First-principles data

Task: estimate the r2SCAN+rVV10 result for ZrCp(NMe2)3 adsorbed on Si(111), with one CH3 on each top Si atom (coverage 0.87 per nm², intact).
Answer: surface deformation energy 0.00 eV, E(adsorbate in adsorbed geometry) − E(relaxed free adsorbate) 0.03 eV, interaction energy of the strained adsorbate and surface in the distortion/interaction analysis -0.58 eV and non-local dispersion part of the adsorption energy -0.48 eV

Task: estimate the r2SCAN+rVV10 result for CNMe adsorbed on α-cristobalite SiO2(101) with 4.9 single silanols per nm² (undissociated, 0.61 molecules/nm²).
Answer: surface deformation energy 0.17 eV, E(adsorbate in adsorbed geometry) − E(relaxed free adsorbate) 0.00 eV, interaction energy of the strained adsorbate and surface in the distortion/interaction analysis -0.85 eV, non-local dispersion part of the adsorption energy -0.17 eV, change in zero-point vibrational energy on adsorption 0.04 eV and highest harmonic vibrational frequency of the adsorbate 3133 cm⁻¹